Computed values

- short-circuited Al/KNbO3/Al heterostructure (tetragonal P4mm film, all layers (001)-oriented), 17 cation planes thick, ending in NbO2, fcc Al strained to fit the film, abrupt single-domain model: PBEsol with a finer k-mesh on r2SCAN+rVV10 geometries (remark: the same calculation in r2SCAN+rVV10 missed its lab check; sensitive to the k-mesh; carriers spilled into the film in r2SCAN+rVV10, so barriers and fields reflect a pinned band edge, not the interface; includes any change in the interface's bonding) change in the electron barrier on polarization switching (pointing away from the electrode minus toward it) -0.02 eV
- gas-phase ion-pair formation e⁻ + B(CH2SiMe3)Cl2 → BCl2⁻ + CH2SiMe3⁺ (rearranged) + e⁻: r2SCAN-D4//ωB97X-D3(BJ) (remark: not checked against measurements) thermochemical threshold energy at 0 K 9.77 eV